Computed values

Fe2PdNi6, (001)-cut slab, thickness ≈ 7 Å, indices referred to the ordered cell, Pt substituted for the outermost Ni
functional: r2SCAN
magnetic moment: 1.16 μB per atom